DFT results

LiAuF2 in R-3m
functional: HSE06 hybrid DFT
density ρ: 8.125 g/cm³
average nearest-neighbour interatomic distance: 2.043 Å
average F nearest-neighbor distance: 2.041 Å